First-principles data

[DFT-LDA] As4CaMg5 (space group P-3m1), (0001) biaxial strain, ε = +1%: effective mass of electrons = 0.37 m_0